InAs [F-43m], in biaxial tension in (100), equal strains in the plane, free along its normal | r²SCAN | E<sub>strain</sub> at 22% biaxial strain: 382.2 meV atom⁻¹
InP [F-43m], ordered substitutional alloy with Cd occupying 1/8 of the In sites, neutral In7CdP8 cell of symmetry F-43m, in shear on (111) along [11-2], other stresses relaxed | r²SCAN | energy increase ΔE relative to the unsheared crystal at 1.4% shear strain: 0.3 meV atom⁻¹ | energy increase ΔE relative to the unsheared crystal at 3.5% shear strain: 1.8 meV atom⁻¹ | energy increase ΔE relative to the unsheared crystal at 7% shear strain: 7.3 meV atom⁻¹ | energy increase ΔE relative to the unsheared crystal at 10.5% shear strain: 16.2 meV atom⁻¹ | energy increase ΔE relative to the unsheared crystal at 14% shear strain: 28.3 meV atom⁻¹ | energy increase ΔE relative to the unsheared crystal at 17.5% shear strain: 43.4 meV atom⁻¹
Co [Fm-3m], in shear on (111) along [1-10], other stresses relaxed | PBEsol | energy increase ΔE relative to the unsheared crystal at 17.5% shear strain: 61.8 meV atom⁻¹
HfN [Fm-3m], in tension along [111], other stresses relaxed | r²SCAN | stored elastic energy at 1% elongation: 1.2 meV atom⁻¹ | stored elastic energy at 2.5% elongation: 7.6 meV atom⁻¹ | stored elastic energy at 5% elongation: 29.4 meV atom⁻¹ | stored elastic energy at 7.5% elongation: 64.6 meV atom⁻¹ | stored elastic energy at 10% elongation: 112.9 meV atom⁻¹ | stored elastic energy at 12.5% elongation: 174.1 meV atom⁻¹